First-principles data

bare AlN (10-10) substrate, I atom (bonded to Si, and to Al of the surface) of intact adsorbed SiH2I2, coverage 1.08 per nm² / PBEsol ΔSCF on r2SCAN+rVV10 geometries (remark: not checked against measurements; at best metastable, as a reacted form is lower) / I 3d5/2 BE shift (reference: I attached to Si in SiH2I2 vapor) -1.72 eV
NH2/H-terminated Si(100)-(2×1) (one of each per dimer, all NH2 on the same side of the dimer row), I atom (in H2ISi; bonded to Si) of reacted SiH2I2 (split into H2ISi (on N) and I (with no bond to the surface)), coverage 0.85 per nm² / HSE06 ΔSCF on r2SCAN+rVV10 geometries (remark: not checked against measurements; other products may be lower) / I 3d5/2 BE shift (reference: I attached to Si in SiH2I2 vapor) -1.73 eV